Calculated properties

europium(II) metaborate (EuB2O4) in No. 14 / r2SCAN / energy of formation -2.88 eV per atom
BaGeSiO5 in No. 14, carriers: electrons / HSE06 with spin-orbit coupling where it matters, over all directions / mean electron mass 0.49 electron masses
gallium molybdate (Ga2Mo3O12) in No. 148 / r2SCAN / density 3.70 g/cm³ / energy above competing phases -5 meV/atom / cohesive energy 5.41 eV/atom
Tl2TiF6 in No. 166 / r2SCAN / net moment 0.00 μB per atom
WTe3O12 in No. 2 / r2SCANh / computed band gap with spin-orbit coupling 3.48 eV / density 6.74 g/cm³ / energy above competing phases 13 meV/atom
Mg3Pt5B in No. 193, (21-32)-oriented surface / r2SCAN (remark: perhaps lowered by a distortion) / surface energy 1.13 J/m²
palmierite-type Ba3Nb2O8 / DD-RSH-CAM / computed band gap by DD-RSH-CAM 7.69 eV
AlIrCl6 in C2/c / HSE06 / computed least direct gap 3.72 eV / computed band gap with spin-orbit coupling 3.60 eV